Ti(N(CH3)2)3(NH2)Cp adsorbed on N/Ti-terminated TiN(100) by rev-vdW-DF2 (remark: some starts fell apart, so it may be short-lived) => d_min(N–Ti), adsorbate N to surface Ti 2.14 Å, d_min(H–Ti), adsorbate H to surface Ti 2.13 Å, longest Ti–N bond in the adsorbed species 2.37 Å, longest C–N bond in the adsorbed species 1.48 Å, longest Ti–C bond in the adsorbed species 2.45 Å, largest C-C bond length inside the adsorbate 1.42 Å